| compound | symmetry | case | method | remark | result |
|---|---|---|---|---|---|
| Ca2BiSb (11-20) | R3m, #160 | 7.3 Å film | MS-B86bl | - | IP 3.63 eV |
| ordered In0.25Ga0.375Al0.375Sb | P1, #1 | neutral Ga antisite on the In site (Ga(In)) (site 1 of 2), 32-atom cell, from the pure elements | optB88-vdW | doubtful: it includes the strain energy of another functional's geometry | defect formation enthalpy ΔHf -0.24 eV |
| K2NbSnO6 | Fm-3m, #225 | neutral Sn vacancy (V(Sn)), 40-atom cell, from the pure elements | r2SCAN+rVV10 | - | defect formation enthalpy ΔHf 9.62 eV |
| ZrGa2Al | I-4m2, #119 | - | hybrid DFT (HSE06) | - | N(E) within ~0.4 eV of EF 0.242 states/eV per atom |
| RhPt (100) | P4/nmm, #129 | 10.9 Å film | DFT (r2SCAN) | - | N(E) within ~0.2 eV of EF 1.697 states/eV per atom |
| Ta11TiSn2Pb2 | C2 | - | DFT-PBEsol | - | E_f 0.05 eV atom⁻¹ |
| ordered Na0.5Li0.5HSe | Pnn2, #34 | - | DFT (r2SCAN) | - | direction-averaged hole mass mh (harmonic mean) 1.040 m_e; Γ-point frequency of the computational cell's topmost phonon branch 2397 cm⁻¹ |
| LaCuHf2N4 | Cmcm, #63 | Y dopant on a La site (Y(La)), 1 in 6 | DFT (r2SCAN) | - | energy of substitution 0.00 eV |